Computed values

Task: estimate the PET-OMAD-S (machine-learned potential) result for LuCsSSe (#160).
Answer: volume per atom 28 Å³ per atom

Task: estimate the hybrid DFT (HSE06) result for Sb$_{3}$AlN$_{3}$P (#156).
Answer: calculated min. direct gap 0.684 eV

Task: estimate the HSE06+BSE result for CuC$_{2}$N$_{3}$ (#63).
Answer: E$_{b}$ (lowest direct exciton) 0.792 eV, optical gap (lowest bright exciton) 3.284 eV and refractive index n at 589 nm with electron-hole interaction 2.259

Task: estimate the DFT (r2SCAN) result for SrBa$_{2}$As$_{2}$O$_{8}$ (#166).
Answer: harmonic mean of the directional hole effective masses 2.692 m0

Q: What does rVV10 give for Zr$_{2}$SSe$_{2}$Te (#6)?
A: The wavenumber of the lowest-lying optical phonon at the Brillouin zone centre (negative if imaginary) is 55.82 cm^-1.

Task: estimate the DFT (LDA) result for RuZrTe (#216).
Answer: volume per atom 20 Å³ per atom

Q: What does DFT-PBEsol give for Cu$_{4}$AlRh (#123)?
A: The D(E) averaged from about 0.2 eV below to about 0.2 eV above E$_{F}$ is 0.495 states/eV per atom, the modulus of rigidity (Hill average) is 47.02 GPa, the aggregate Young's modulus Y (VRH) is 129.3 GPa, the C11 is 179.5 GPa, the C12 is 169.4 GPa and the C13 is 165.6 GPa.

Task: estimate the DFT (r2SCAN) result for Ti$_{3}$ZrP$_{2}$Se$_{4}$ (#6) (remark: doubtful: it includes the strain energy of another functional's geometry).
Answer: ΔE$_{mix}$ vs. R-3m Ti$_{2}$PSe$_{2}$ and R-3m Zr$_{2}$PSe$_{2}$ 16.75 meV/atom

Task: estimate the SG4 result for V3Mo5 (P4/mmm) (-0.5% biaxial strain in the (001) plane).
Answer: D(E) averaged from about 0.2 eV below to about 0.2 eV above E$_{F}$ 0.563 states/eV per atom, strain energy E$_{s}$ 1.089 meV/atom and avg. in-plane stress (+ = tension) -2.467 GPa

Q: What does DFT (LDA) give for YAu2Si2 (I4/mmm)?
A: The volume per atom is 18 Å³ per atom.

Task: estimate the DFT-PBEsol result for PbSc (#63).
Answer: wavenumber of the lowest-lying optical phonon at the Brillouin zone centre (negative if imaginary) 39.98 cm^-1

Task: estimate the PBE0 result for InSc$_{2}$N$_{3}$ (#164).
Answer: calculated bandgap energy 2.8 eV

Task: estimate the DFT (r2SCAN) result for monoclinic LiRb3Cs2F6 (C2).
Answer: density 3.933 g/cm3, mean NN distance 2.404 angstrom, lattice parameter a 6.522 angstrom, b-axis length 13.22 angstrom, c lattice constant 6.517 angstrom and cell angle beta (conventional cell) 104.9 degrees

Task: estimate the DFT (r2SCAN) result for RhNi4Al5 (P4/mmm).
Answer: e-ph resistivity at 300 K (I ∥ ab) 7.909 uOhm cm, c-axis electron-phonon resistivity at 300 K 8.984 uOhm cm, EPC constant λ 0.261 and electronic MFP λ$_{e}$ (T = 300 K) 16.34 nm

Q: What does hybrid DFT (HSE06) give for GaYSc$_{2}$N$_{4}$ (#160)?
A: The calculated min. direct gap is 2.535 eV.

Task: estimate the DFT (LDA) result for Ag$_{3}$Ni$_{2}$ (#166) (on the lattice of Pt2Ag3).
Answer: net magnetic moment μ 0.1 μ_B/atom

Q: What does HISS give for Ti2Rh3Au (P2/m)?
A: The D(E) averaged from about 0.4 eV below to about 0.4 eV above E$_{F}$ is 0.399 states/eV per atom.

Task: estimate the vdW-DF3-opt2 result for alpha-Ti (#194) (-2.4% uniaxial strain along [1-100], other dimensions held).
Answer: calculated bandgap energy 0.0 eV
Experimentally, unstrained Ti (P63/mmc) has a band gap of 0 eV (a metal, no gap).

Task: estimate the MN15 result for Ag2Al2Se3Te (C2).
Answer: calculated min. direct gap 3.466 eV

Task: estimate the mBEEF result for PdLiKCl$_{6}$ (#149) (-0.8% biaxial strain in the (11-20) plane).
Answer: calculated bandgap energy 1.9 eV

Q: What does DFT (r2SCAN) give for NbW$_{2}$Ta$_{2}$ (#12)?
A: The E$_{f}$ is 0.0 eV per atom.

Q: What does PET-OMAD-S (machine-learned potential) give for Ga2SiTe (I-42d)?
A: The E$_{f}$ is -0.1 eV per atom.

Q: What does vdW-DF3-opt2 give for MgZnI2 (P63/mmc)?
A: The harmonic mean of the directional hole effective masses is 1.202 m0.

Q: What does BLYP give for Bi2CrInO6 (R3)?
A: The largest on-site spin moment is 2.752 Bohr magnetons.

Q: What does DD-r2SCANH give for Cd$_{2}$SiO$_{4}$ (#164)?
A: The calculated bandgap energy is 4.4 eV.

Q: What does PBEsol+DMFT give for NiPdTe$_{4}$ (#10)?
A: The calculated bandgap energy is 0.0 eV.

Q: What does DFT-PBEsol give for BiTlNa$_{2}$Br$_{6}$ (#146) (remark: doubtful)?
A: The conduction-band effective mass is 1.03 m0.

Task: estimate the DFT (r2SCAN) result for Ba2CuAgGe6 (Amm2).
Answer: E$_{f}$ -0.4 eV per atom

Task: estimate the BLYP result for BaSrAgBi (F-43m) (at 6 GPa) (remark: without LO-TO splitting).
Answer: maximum zone-center phonon frequency (no LO-TO splitting) 109 cm^-1

Task: estimate the DFT-PBEsol result for CsLaSTe (R3m).
Answer: volume per atom 36 Å³ per atom

Task: estimate the vdW-DF3-opt1 result for Ga$_{2}$Cu$_{2}$ScY (#164) (at 6 GPa).
Answer: volume per atom 16 Å³ per atom

Task: estimate the DFT (r2SCAN) result for Mg5SSe4 (Immm).
Answer: harmonic mean of the directional hole effective masses 0.600 m0